Crystal; Space group; Case; Theory; Remark; net spin moment [μB per atom]; experiment
tetragonal Zn₄NiMnGa₂; P4/mmm, #123; -; PBEsol; not the ground state; 0.43; -
cubic Mn₃Ge; Pm3̄m, #221; uud state; r²SCAN+SOC; -; 0.36; Mn3Ge (D0_22, I4/mmm): saturation moment per atom = 0.23 μB (298 K, composition Mn3.4Ge)